Simulation summary

ωB97M-V//ωB97X-D3(BJ) predicts that dissociative electron attachment to gas-phase TeOCl yielding O⁻ and TeCl (remark: not checked against measurements) has a thermochemical reaction threshold ΔE(0 K) of 1.99 eV.